First-principles data

a-LaO (atomic ratio La:O = 40:60), C at an interstitial site (C_{i}), mean over sites by DFT (r2SCAN) (remark: the same calculation in HSE06 failed its lab check; a learned potential made the glass) -> (3-/2-) CTL above the VBM 2.75 eV, (4-/3-) CTL above the VBM 2.95 eV, (2+/4+) CTL above the VBM 2.16 eV, (0/2+) CTL above the VBM 2.81 eV, (-/+) CTL above the VBM 2.63 eV, (2-/0) CTL above the VBM 2.60 eV